Crystal  Space group  Case  Theory  Remark  Surface energy [J/m²]
Li2B2Se5  C2/c  (11-1) surface  r2SCAN+rVV10  perhaps lowered by a distortion  0.51
K2ZnSiO4  Pca21  (100) slab  DFT-r2SCAN  -  0.78
laurionite-type strontium hydroxide iodide  -  (001) slab  DFT-r2SCAN  -  0.22
La3Co4Si4  I-43m  (111) slab  DFT-r2SCAN  -  1.55
Hf3B3C  Cmcm  (101) slab  DFT-r2SCAN  -  2.46
Fe7Al12  P-1  (001) surface  DFT-r2SCAN  -  1.83
ScAgIn  P-62m  (30-31) slab  DFT-r2SCAN  -  1.16
Mn9Fe4Ga11  Cmmm  (130) surface  DFT-r2SCAN  -  1.42
Ti10GeSb6  P-31m  (11-20) slab  DFT-r2SCAN  -  1.21
Ba2Si5N8  Pmn21  (100) surface  r2SCAN+rVV10  -  1.98
ordered W0.875Mo0.125  Im-3m  (310) slab  DFT-r2SCAN  -  4.01
Y2CdIn  Fm-3m  (110) slab  DFT-r2SCAN  -  1.04
TiSn15H64  P1  (1-11) slab  r2SCAN+rVV10  -  0.08
lithium zinc orthogermanate  Pc  (011) slab  DFT-r2SCAN  may be polar  0.97
TiGa2  I41/amd  (114) surface  DFT-r2SCAN  -  1.42
Sc3MgN  Pm-3m  (210) surface  DFT-r2SCAN  -  1.63
SmMgIn  P-62m  (20-21) slab  DFT-r2SCAN  -  1.11
MgZr8  Cmcm  (130) slab  DFT-r2SCAN  -  1.60
K3BiAs6Se12  P-3  (0001) slab  DFT-r2SCAN  may be polar  0.19
Nd5Ir2Bi  I4/mcm  (001) surface  DFT-r2SCAN  -  0.64
Al2MoO6  P42/mnm  (211) slab  r2SCAN+rVV10  -  1.26
PrPt2Zn4  P42/mnm  (211) slab  DFT-r2SCAN  -  1.20
barium silicofluoride  F-43m  (110) slab  DFT-r2SCAN  -  0.27
alpha-Ga4GeO8  C2/m  (20-1) surface  DFT-r2SCAN  -  0.90
Ag16Ga15AlSe24S8  P1  (1-11) slab  DFT-r2SCAN  perhaps lowered by a distortion  0.53
Sc2CoIr5B2  P4/mbm  (101) surface, no spin  DFT-r2SCAN  -  2.46
CaLa2TiO6  P21/c  (11-3) slab  DFT-r2SCAN  -  0.99
Ca5PbGe2  I4/mcm  (001) slab  r2SCAN+rVV10  -  1.03
Hf2AlSi2  Immm  (110) surface  DFT-r2SCAN  -  1.49
La4Ir  I41/amd  (101) slab  DFT-PBEsol  -  0.70
SrCuGe3  I4mm  (100) slab  DFT-r2SCAN  -  0.69
Ca2YNbO6  P21/c  (001) slab  DFT-r2SCAN  -  1.19